Task: estimate the DFT-PBE result for SnSi7 [P-43m] (+0.5% biaxial strain in the (001) plane).
Answer: energy relative to the unstrained cell 0.471 meV/atom and mean in-plane stress, positive in tension 0.715 GPa

Q: What does DFT-PBEsol give for LaYAl₂O₆ [P4/mmm]?
A: The mean electron effective mass is 0.49 m_e.

Task: estimate the DFT-PBEsol result for MgLiSn [F-43m] (+3% uniaxial strain along [111], other dimensions held).
Answer: density of states within about 0.2 eV of the Fermi level 0.443 states/eV per atom, mean Fermi velocity 8.165 10⁵ m/s and energy relative to the unstrained cell 2.717 meV/atom

Q: What does MACE-MPA-0+D3(BJ) (machine-learned potential) give for LaY₂ScO₆ [Cm]?
A: The formation energy is -3.68 eV/atom.

Task: estimate the SevenNet-0 (machine-learned potential) result for LuVGe₄ [F222].
Answer: bulk modulus 89 GPa

Q: What does DFT (r2SCAN) give for Pb₂SnSeTe₂ [Imm2]?
A: The lattice constant a is 4.490 Å, the lattice constant b is 6.369 Å, the lattice constant c is 13.62 Å, the density is 7.396 g/cm³, the mean distance to the nearest neighbour is 3.080 Å and the shortest distance from Sn to its first shell of neighbours is 3.093 Å.

Task: estimate the DFT-PBEsol result for an isolated sheet of WSSe (+4% uniaxial strain along a shortest lattice vector).
Answer: computed smallest direct gap 1.579 eV

Q: What does DFT-PBEsol give for Ta₂NbTiN₄ [P3m1] (+1% biaxial strain in the (0001) plane, other dimensions held)?
A: The density of states within about 0.4 eV of the Fermi level is 0.317 states/eV per atom, the energy relative to the unstrained cell is 5.261 meV/atom and the mean in-plane stress, positive in tension is 8.002 GPa.